First-principles data

IrRu [Pmma], (001) face, 14.1 Å thick layer | HISS | work function φ: 5.33 eV
NiTi2 [I4/mmm], (001) face, 14.4 Å thick layer | DFT (r2SCAN) | work function φ: 3.95 eV
PdRuO4 [Cmmm], (010) face, 9.5 Å thick layer | DFT (PBEsol) | work function φ: 6.41 eV
Ca2Ni2GaC [Immm], (100) surface, 8.0 Å film | TASK | work function φ: 3.09 eV
B11 AgTi, (101) face, 5.4 Å thick layer | HISS | work function φ: 3.83 eV
LaAg3In2 [P63/mmc], (10-10) surface, 4.1 Å film | DFT (PBEsol) | work function φ: 3.97 eV
PdIr2Cr [R-3m], (11-20) face, 13.4 Å thick layer | DFT (r2SCAN) | work function φ: 4.70 eV
CuPtNb [P-6m2], (11-20) face, 4.3 Å thick layer | r2SCAN+SOC | work function φ: 4.88 eV
InRuZr6 [R-3], (10-10) face, 4.7 Å thick layer | DFT (r2SCAN) | work function φ: 3.45 eV
MnAsS4, Sn dopant on an As site in a sheet, 1 in every 6 substituted | hybrid DFT (HSE06) | work function φ: 5.75 eV
HfSHBr, Nb substituting for Hf in a sheet, 1 in 9 | DFT (PBEsol) (remark: doubtful) | work function φ: 4.99 eV
Ti8Si [I4/mmm], (100) surface, 17.2 Å film | WC | work function φ: 2.87 eV
YAu2Ga2 [P4/nmm], (100) surface, 4.3 Å film | MS1 (remark: doubtful: the cells may differ in a second way, such as a distortion that only some of them made, so their differences needn't come from the stated change) | work function φ: 4.10 eV
Cu2LuSi2 [I4/mmm], (100) face, 5.8 Å thick layer | HSEsol+SOC | work function φ: 4.39 eV
V3B4 [Immm], (010) face, 6.0 Å thick layer | DFT (r2SCAN) | work function φ: 4.48 eV
CoTi3S6 [R-3], (11-20) face, 8.6 Å thick layer | DFT (PBEsol) | work function φ: 5.40 eV
BiIn4 [C2/m], (001) face, 11.0 Å thick layer | hybrid DFT (HSE06) | work function φ: 3.93 eV
Al4CuRu [P4/mmm], (101) face, 13.4 Å thick layer | DFT (r2SCAN) | work function φ: 4.33 eV
GaAu2LaSi [P4/nmm], (100) face, 8.7 Å thick layer | r2SCAN+D3(BJ) | work function φ: 4.21 eV
ordered Ga0.5Al0.5As [P-3m1], (11-20) face, 9.4 Å thick layer | r2SCAN+rVV10+SOC (remark: doubtful: the cell's symmetry or starting geometry may have kept it from a lower structure) | work function φ: 5.39 eV
In3MgSr [I-4m2], (100) face, 7.0 Å thick layer | DFT (r2SCAN) | work function φ: 3.80 eV
Al, (0001) film, approximately 14 Å thick | DFT (PBEsol) | work function φ: 4.07 eV
GaIn2Te3 [I4/mmm], (110) face, 12.1 Å thick layer | DFT (LDA) | work function φ: 4.75 eV
Ba2CuO4 [I4/mmm], (001) surface, 19.1 Å film | DFT (r2SCAN) | work function φ: 3.24 eV
AuWTa [P4/nmm], (100) face, 4.9 Å thick layer | SCAN+rVV10 | work function φ: 4.27 eV
CrAl, (110) film, about 11 Å thick, with Zn for the outermost Al | DFT (PBEsol) (remark: doubtful) | work function φ: 4.22 eV
Sc5GeTe4 [I4/m], (110) face, 12.9 Å thick layer | DFT (PBEsol) | work function φ: 3.36 eV
BaSrAl2 [Cmcm], (110) surface, 8.8 Å film | hybrid DFT (HSE06) | work function φ: 2.76 eV
Cu4Au2Pt3 [C2/m], (001) face, 15.6 Å thick layer | hybrid DFT (HSE06) | work function φ: 5.08 eV
Ta3Mo [P21/m], (010) surface, 6.9 Å film | DFT (r2SCAN) | work function φ: 4.80 eV
InAsS3, Si dopant on an As site in a sheet, 1 in every 4 substituted | DFT (PBEsol) (remark: doubtful) | work function φ: 5.06 eV
CrTa2 [I4/mmm], (001) face, 4.8 Å thick layer | r2SCAN+rVV10 (remark: doubtful) | work function φ: 3.85 eV